According to r2SCAN, Ca₂GeAs₂ (space group Cmc2₁) has a mean Bader charge on calcium atoms of 1.41 e, a mean Bader charge on germanium atoms of -0.03 e and a mean Bader charge on arsenic atoms of -1.40 e.